crystal & system & functional & remark & result \\
\hline
a single Ru adatom on Ru(0001) with a quarter monolayer of O & - & transition-state theory on PBEsol & not checked against measurements; the adatom is metastable, as it's lower once it enters or rearranges the surface; the added element's arrangement is assumed; the prefactor is assumed, and may be tenfold off & jump rate per path along the easiest diffusion direction at 25 °C 0.53 s⁻¹; jump rate per path along the easiest diffusion direction at 100 °C 280 s⁻¹; jump rate per path along the easiest diffusion direction at 250 °C 390000 s⁻¹; jump rate per path along the easiest diffusion direction at 400 °C 2.3e+07 s⁻¹ \\
gas-phase DEA reaction ZnHF + e⁻ → ZnF + H⁻ & - & ωB97M-V//ωB97X-D3(BJ) & not checked against measurements & thermodynamic threshold energy at 0 K 2.73 eV \\
reaction Co(acac)3* → Co(acac)2* + acac* on Al/Co-terminated CoAl(110) & acac: acetylacetonate & RPBE//rev-vdW-DF2 & this method puts whole depositions too far uphill & reaction energy for separately adsorbed reactants and products -0.80 eV \\
amorphous InGaZnO₄ & In atom (bonded to 5 O; 3.90 Å from the defect) at an O vacancy (charge +2; the missing O was bonded to 1 In, 1 Ga and 2 Zn; nearest metals Zn at 2.2 Å, Zn at 2.4 Å, In at 2.4 Å, Ga at 3.0 Å and In at 3.6 Å) & DFT (r2SCAN) & not checked against measurements; a learned potential made the glass; includes a lasting rearrangement of the glass; without the cell's charged background, about 0.2 eV higher per unit of positive charge; with the core hole its sign may differ & initial-state In 1s core-level shift (CLS) from the mean In binding energy in the defect-free film 0.11 eV; initial-state contribution to the In 1s binding energy shift, referenced to the same atom with no defect present -0.05 eV \\
bare m-HfO₂(001) surface & surface O atom (bonded to W of the adsorbate; 2.8 Å above the adsorbate-free surface's top heavy atom) beside reacted WF6 (split into F5OW (with O from the slab, on Hf) and F (on Hf)), adsorption density 0.95 nm⁻² & PBEsol ΔSCF on r²SCAN+rVV10 geometries & its lab check passed, but had no case like this; the surface is metastable, as it has a lower form; other products may be lower; less sure, as electrons probably drifted into a level that the hole pulls down & O 1s core ionization energy (relative to the vacuum level of the surface with no adsorbate, calibrated using one experimental peak) 538.30 eV; O 1s chemical shift referenced to the substrate's own O 1s line 2.12 eV \\
a free-standing (-101) film of 8 cation layers cut from monoclinic (P21/c) ZrO2 & with 1 × (O added as a peroxide) on each face per 35 Å² cell & LDA on r²SCAN+rVV10 geometries & not checked against measurements & surface formation energy (mean of both faces, relative to the crystal and free O2 at 0 K) 1.5 J m⁻²; formation energy relative to monoclinic P21/c bulk and gas-phase O₂ at 0 K 413.8 meV per cation; ΔE per O added as peroxide (from bare film + O₂, ΔE < 0 favourable) -0.039 eV; magnitude of the vacuum potential step across the slab 1.04 eV \\
post-reaction complex of the ligand exchange RhCl₃ + AlH₃ → RhHCl₂ + AlH₂Cl in the gas phase & spin multiplicity 1 & ωB97X-D3(BJ) & - & length of the additional Rh-Al bond between the two reactants 2.50 Å; Rh-Al Mayer bond order (extra bond between the reactants) 0.51; length of the additional Rh-H bond between the two reactants 1.51 Å; Rh-H Mayer bond order (extra bond between the reactants) 0.81; length of the additional Cl-Al bond between the two reactants 2.21 Å; Cl-Al Mayer bond order (extra bond between the reactants) 0.74 \\
dimerized Si(100)-(2×1) surface saturated with one H atom per dimer atom & reaction Si-H* + AsH3 → Si-AsH2* + H2, 1.18 nm² of surface per supercell & optB88-vdW//r²SCAN+rVV10 & not checked against measurements & final-state energy with products adsorbed, relative to reactants at infinite separation -0.52 eV; energy of the separated products relative to the separated reactants -0.48 eV; byproduct desorption energy, E_des 0.04 eV \\